First-principles data

InGaZnO$_{4}$ (space group R3m) doped with 3.1×10²¹ cm⁻³ Sn on 25% of the In sites (crystal with Ga and Zn in separate layers, periodic array of neutral dopants, at the undoped r2SCAN lattice, no spin-orbit coupling) was studied in TASK on r2SCAN geometries (remark: not checked against measurements), where its shift of the valence band maximum on doping, referenced to the host atomic cores equals 0.010 eV, its unfolded weight at the valence band edge E$_{v}$ equals 99 %, its Sn contribution to the valence band maximum equals 0.0 %, its CBM shift upon doping, with host-core alignment equals -0.379 eV, its conduction-band-edge spectral weight after doping equals 95 % and its Sn contribution to the conduction band minimum equals 9.8 %. A surface O atom (bonded to Ga and In, and to Ga of the adsorbate; 0.3 Å below the adsorbate-free surface's top heavy atom) beside intact adsorbed GaCl3 on clean a-InGaZnO$_{4}$ slab (coverage 0.86 per nm²) was studied in r2SCAN ΔSCF on r2SCAN+rVV10 geometries (remark: its lab check passed, but had no case like this; one small patch, and a learned potential made the glass; partly dissociated, with a bond stretched by over 18%), where its O 1s core-level binding energy (CLBE, from the surface's pre-adsorption vacuum level, aligned to one measured peak) equals 536.37 eV, its ΔE$_{B}$(O 1s) relative to the substrate line equals 0.34 eV, its initial-state contribution to the O 1s core-level shift relative to the substrate peak equals 0.07 eV and its O 1s final-state shift vs. the substrate line equals 0.27 eV. Within harmonic transition-state theory on r2SCAN+rVV10//rev-vdW-DF2, *Al(CH$_{3}$)Cl$_{2}$ → *Al(CH$_{3}$)Cl + *Cl on the Al/Ir-terminated IrAl(110) facet (remark: the same calculation in rev-vdW-DF2 missed its lab check on barriers) is found to have a log10 of the forward rate constant in s⁻¹ at 200 °C of 11.8, a log10 of the forward rate constant in s⁻¹ at 300 °C of 12.0, a log10 of the forward rate constant in s⁻¹ at 400 °C of 12.2, a log10 of the backward rate constant in site⁻¹ s⁻¹ at 300 °C and unit coverages of 11.8 and a log10 γ at 300 °C, γ = reaction probability per gas-surface collision of 0.0. a 5-atom Al cluster on Ru(0001), with a full layer of H in fcc hollows (lowest form found, unreacted with the surface) was studied in RPBE (remark: the same calculation in r2SCAN+rVV10 missed its lab check; a larger cell may hold a lower, longer shape; rests on an intact structure that is metastable against reacting with the surface), where its −E$_{form}$ per atom of the adsorbed cluster, relative to isolated adatoms (positive = stable) equals 0.49 eV, its dissociation energy for loss of one atom as an isolated adatom equals 0.58 eV, its energy per atom above the bulk-metal reference equals 0.33 eV, its energy released per atom on forming the adsorbed cluster from free gas-phase atoms (positive if exothermic) equals 2.83 eV and its energy cost of dividing into two surface-bound clusters with 3 and 2 atoms equals 0.40 eV. the aqueous half-reaction [Sn(HPO4)(OH)4(H2O)]²⁻ + 2 H⁺ + 2 e⁻ ⇌ [Sn(HPO4)(OH)2]²⁻ + 3 H2O (ligand, in any protonation state: phosphate) was studied in ωB97M-V/SMD//B3LYP-D4 with 12 explicit outer waters (remark: the method's mean absolute error on like measurements is 0.19 V), where its E° vs SHE equals 0.08 V. Zr at the Si position (Zr$_{Si}$) in sinoite (Si$_{2}$ON$_{2}$) was studied in r2SCAN with HSE06 band edges (remark: such peaks were too low in GaN), where its peak emission energy E$_{em}$ for hole capture at charge -2 (if radiative) equals 3.97 eV. Within r2SCAN+rVV10, the etch step (*O)2SiF2 + FNO(g) → (*O)SiF3 + *ONO (FNO breaking the Si-O back bond; once the site has reacted with 1 HF) on F-terminated α-cristobalite SiO$_{2}$(101) (4.9 F nm⁻²) (1.63 nm² cell) is found to have a final-state length of the newly formed Si–F bond of 1.57 Å and a final-state length of the newly formed O–N bond of 1.69 Å. Au on Si's site in β-Si3N4 [P63/m] (charge +1, spin 1, about C1 symmetry, nucleus: Si with 4 N at 1.69 to 1.77 Å, 3.3 Å from the atom with the most spin) was studied in DD-PBE0 on HSE06 geometries, where its net unpaired spin inside the atomic Voronoi polyhedron equals 0.009 electrons. Within a collision-limit estimate on r2SCAN-D4//PBE0-D3(BJ), the gas-phase reaction SbH2(vinyl) → SbH2 + vinyl (remark: not checked against measurements) is found to have an upper limit of log10 k∞ (k∞ in s⁻¹) at 200 °C of -8.8, an upper limit of log10 k∞ (k∞ in s⁻¹) at 300 °C of -4.1 and an upper limit of log10 k∞ (k∞ in s⁻¹) at 400 °C of -0.8. MoOI2 adsorbed on Si-terminated tetragonal MoSi2(112) was studied in rev-vdW-DF2 (remark: some starts fell apart, so it may be short-lived), where its ΔE$_{ZPE}$ upon adsorption equals 0.04 eV, its Bader net charge Q$_{ads}$ equals -1.40 e, its work function shift on adsorption at 1 adsorbate per 1.24 nm² equals 0.23 eV and its highest adsorbate normal-mode frequency (harmonic approximation) equals 660 cm⁻¹. The reaction Mo(NMe2)4 → Mo(NMe2)3* + NMe2* (with further changes of bonds; Mo(NMe2)4 = tetrakis(dimethylamido)molybdenum) on hydroxylated m-ZrO$_{2}$(-111) surface (4.5 bridging OH/nm²) (1.33 nm² cell) was studied in r2SCAN+rVV10 (remark: its electronic state is in doubt), where its d$_{TS}$(Mo–O) of the bond formed in the reaction equals 2.12 Å, its d$_{TS}$(N–Zr) of the bond formed in the reaction equals 2.35 Å, its Mo–N separation at the saddle point for the bond that breaks equals 3.00 Å and its lower limit on the imaginary-mode wavenumber at the TS equals 103 cm⁻¹. the reaction CoH$_{2}$F(g) + e⁻ → CoHF⁻(g) + H(g) was studied in r2SCAN-D4//ωB97X-D3(BJ) (remark: not checked against measurements; a ground state's spin is unsure; a species has a lower, rearranged form), where its thermochemical threshold E$_{th}$(0 K) equals -0.74 eV.